Calculated properties

ordered InSe0.5S0.5, two-dimensional crystal
functional: DFT-r2SCAN
remark: doubtful: the cell and its end members may not have kept one structure
energy of mixing from InSe and InS as such sheets: 2.094 meV/atom